otherwise clean GaN(10-10) with one Mg atom in the nearest like top site that isn't bonded to the site, reaction H* + H* → H2(g) (recombinative desorption) at two bonded surface atoms (Ga-H and N-H), slab model with a 1.32 nm² lateral cell by r2SCAN+rVV10 → TS distance between the two H atoms that become bonded 0.94 Å, TS bond length of the Ga–H bond that is cleaved 1.92 Å, TS bond length of the N–H bond that is cleaved 1.53 Å, lower bound on the size of the imaginary frequency along the reaction coordinate at the TS 1192 cm^-1